r²SCAN gives a free-standing 1.12 nm thick (111) film of RuAl in Pm-3m (13 atomic layers, both faces Al-terminated, 300 K, current along [10-1], by projection on atomic spheres) a fraction of the ballistic conductance carried by layer 7 from the top (Al) of 0.3 %.

r²SCAN gives a free-standing 3.07 nm thick (111) film of cobalt disilicide in No. 225 (30 atomic layers, both faces Si-terminated and cut 0.77 Å above the next Co layer, 300 K, current along [10-1], by projection on atomic spheres) a fraction of the ballistic conductance carried by layer 7 from the top (Si) of 1.0 %, a fraction of the ballistic conductance carried by layer 8 from the top (Co) of 7.5 %, a fraction of the ballistic conductance carried by layer 9 from the top (Si) of 0.9 %, a fraction of the ballistic conductance carried by layer 10 from the top (Si) of 1.0 %, a fraction of the ballistic conductance carried by layer 11 from the top (Co) of 7.2 % and a fraction of the ballistic conductance carried by layer 12 from the top (Si) of 0.9 %.